DFT results

[TM] La3S2Se [P-3m1], neutral La_i, 24-atom cell, from the pure elements (remark: doubtful: it includes the strain energy of another functional's geometry): formation energy = 4.64 eV
[DFT (r2SCAN)] GaIr3La2 [R-3m], neutral V_Ga, 24-atom cell, from the pure elements: formation energy = 2.66 eV